Calculated properties

Compound, Symmetry, Case, Method, Remark, Result
amorphous Ga2O3, -, "O atom (bonded to 4 Ga; 2.96 Å from the defect) at interstitial H (charge -1; as a hydroxyl; nearest metals Ga at 2.4 Å, Ga at 2.4 Å, Ga at 2.5 Å, Ga at 2.8 Å and Ga at 3.2 Å)", HSE06 on r2SCAN geometries, "such values missed their lab check; a learned potential made the glass; metals trap two of the electrons, and in HSE06 such forms are almost never as stable as charge +1; includes a lasting rearrangement of the glass", nuclear quadrupole coupling constant C_Q of ¹⁷O -2.35 MHz
wurtzite Al₀.₆₇Sc₀.₃₃N(0001) film sandwiched between Nb-terminated NbN(111) electrodes under short-circuit conditions, -, "8 cation layers thick, ordered alloy with zigzag minority-cation chains, rocksalt NbN strained to match the film, abrupt interfaces, single domain, layers numbered from the interface the polarization points away from", r2SCAN+rVV10, not checked against measurements; the electrode is strained by up to 5.0%, layer-averaged cation Bader charge (cation layer 7) 2.22 e; layer-averaged cation Bader charge (cation layer 8) 1.67 e
amorphous InGaZnO4 (cooled at 3 K/ps), -, "Ga atom (bonded to 4 O; 3.78 Å from the defect) at interstitial H (charge -1; as H on metal; nearest metals Zn at 1.6 Å, In at 1.8 Å, In at 3.4 Å, In at 3.4 Å and Zn at 3.4 Å)", LAK on r2SCAN geometries, such values missed their lab check; a learned potential made the glass; usually not the lowest form at this charge; includes a lasting rearrangement of the glass, ⁷¹Ga quadrupolar coupling constant C_Q 8.3 MHz
O adatom on amorphous HfO₂ with 6.7 OH/nm², -, surface concentration 0.84E14 cm-2, r2SCAN+rVV10, "one small patch, and a learned potential made the glass; a bond of the surface opens", length of the shortest adsorbate-to-surface O-Hf bond 2.15 Å; nearest adsorbate O–surface O bond distance 1.47 Å
α-Al₂O₃, -, "interstitial F (Fᵢ) diffusion, path: the lowest for long-range travel within one plane, charge +1", r2SCAN, a rival form or path lies close; not checked against measurements, "lowest eigenvalue of the saddle-point elastic dipole tensor relative to the orientation-averaged ground state (positive for lattice expansion) -7.7 eV; second-largest eigenvalue of the migration dipole tensor P_sad − ⟨P_gs⟩, ground state averaged over its orientations, positive sign for dilation -4.8 eV; highest principal value of the activation elastic dipole tensor (saddle point minus orientation-averaged ground state, positive for expansion) 6.7 eV"
4H-SiC, P63mc, "interstitial H, in its lowest form at each charge", r2SCAN, not checked against measurements, "lowest eigenvalue of the elastic dipole tensor in charge state +1, with the Fermi level at the VBM (positive for lattice expansion) -0.1 eV; elastic dipole tensor, middle principal component, q = +1, E_F at VBM, positive if the defect expands the lattice 1.9 eV; maximum eigenvalue of the elastic dipole tensor P_ij for q = +1 and E_F = E_VBM (positive = expansive) 7.2 eV"
"aqueous conversion of [As(C2H4NO2)(OH)5]⁻ (octahedral, singlet, ligand bound by 1 amine N) to [AsO2(C2H4NO2)(OH)]⁻ (tetrahedral, singlet, ligand bound by 1 amine N)", -, "balanced by liquid water; ligand, in any protonation state: glycinate", r2SCAN-D4/SMD//B3LYP-D4 with no outer waters, not checked against measurements, standard-state Gibbs free energy change (25 °C) 1.7 kJ mol⁻¹
"Mg-substituted ZnO in the layered hexagonal phase, kept flat, with Mg at 16.7% cation-site occupancy", -, "film constrained in plane to the (0001) net of the wurtzite phase, equibiaxial strain -1%, alloy modeled by one Zn₄₀Mg₈O₄₈ SQS", r2SCAN+rVV10, -, effective coordination number of zinc 3.2; mean bond length around Zn 1.885 Å; effective coordination number of magnesium 4.0; mean bond length around Mg 1.929 Å; effective coordination number of oxygen 3.3; mean bond length around O 1.891 Å
bixbyite In₂O₃, Ia3̄, "Ca incorporated on the In sublattice, charge 0, spin 1/2, on the In site with 6 O at a mean 2.18 Å, about C1 symmetry, nucleus: In with 5 O at 2.08 to 2.21 Å, 2.53 Å from the atom with the most spin", DD-PBE0 on HSE06 geometries, "a lower, rearranged state exists", ¹¹⁵In nuclear quadrupole coupling constant 113 MHz; N↑ − N↓ in the atom's Voronoi cell -0.007 electrons
bare W(110) versus amorphous Si₃N₄ with surface densities of 4.3 nm⁻² NH₂ and 4.3 nm⁻² NH, -, "initial uptake of Mo(CO)6 after the inhibitor trichloro(propyl)silane (100 Pa; a full layer wherever it stays), gas-phase precursor at a pressure of 10 Pa", transition-state theory on optB88-vdW//r2SCAN+rVV10 (no better than guessing on published processes), "r2SCAN+rVV10 missed its lab check on sticking probabilities; first steps on ideal surfaces, not a film's selectivity; one patch of a glass that a learned potential made; the slab has a lower form; this approach missed its lab check on selectivity; uptake on Si3N4 may be too low; uptake on W(110) is rough", log10(R_W(110)/R_Si₃N₄) for uptake at 150 °C 24.7; log10(R_W(110)/R_Si₃N₄) for uptake at 250 °C 20.8
zinc oxide (ZnO), P6₃mc, "N_O at the (0001) I2 stacking fault, in the q = -1 charge state", PBEsol on r2SCAN geometries, not checked against measurements, "dopant segregation energy at the site closest to the fault plane, taken from the side of the polar fault with the lower dopant energy, negative values meaning segregation is favored 0.050 eV; minimum segregation energy over sites near the planar fault, for the side of the polar fault on which the defect has the lower energy, negative if bound to the fault -0.005 eV"
"one Nb atom on a free-standing graphene membrane with a H-terminated nanopore made by removing one six-membered ring, with 6 rim atoms bearing one H each", -, -, HSE06+rVV10 on r2SCAN+rVV10 geometries, "not checked against measurements; the highest hop lies on one face, not in the crossing; assumes that the spin changes freely", penetration barrier through the sheet from the landing site 1.36 eV
O-for-S substitution in a suspended 2H Janus MoSSe monolayer, -, -, HSE06, depends on the cell's size; such values missed their lab check, (0/+1) donor level above the valence band -0.24 eV; (0/+1) donor level below the conduction band 2.35 eV; (+1/0) charge transition level relative to the vacuum level -6.31 eV
pristine Cu(111), -, "dichlorobis(cyclopentadienyl)hafnium adsorbed on a full inhibitor layer of aniline (bound by aniline → C6H6N* + ½ H2; 5.4 per nm²), less one molecule per cell,, supercell area 1.48 nm², p_gas = 10 Pa", transition-state theory on r2SCAN+rVV10, not checked against measurements; with estimated vibrations, "log10(θ) at adsorption-desorption equilibrium for the intact molecule, 250 °C, reactions ignored -8.4"
"ionizing electron–IrF(CO)₃ collision in the gas phase that yields the IrF(CO)₂ cation, a neutral CO fragment and 2 free electrons", -, -, PBE0-D3(BJ)//ωB97X-D3(BJ), not checked against measurements, reaction threshold energy from thermochemistry at 0 K 11.09 eV
interface between bcc tantalum (110) and fcc rhodium (111), -, "from bottom to top, interface supercell of 9:11 surface cells, strain no more than 0.3%, close-packed rows 5° off those of the crystal before", RPBE, the same calculation in r2SCAN missed its lab check; an idealized interface, W_ad of the Ta/Rh interface with Ta below 4.77 J/m^2